Q: What does SevenNet-l3i5 (machine-learned potential) give for CuNaH2O2 (Pm, #6)?
A: The minimum optical phonon frequency ω_min at the Γ point (imaginary modes negative) is 59.69 1/cm.

Task: estimate the PBEsol result for wurtzite CdS ([11-20] axis strained uniaxially by -0.8%).
Answer: minimum optical phonon frequency ω_min at the Γ point (imaginary modes negative) 42.69 1/cm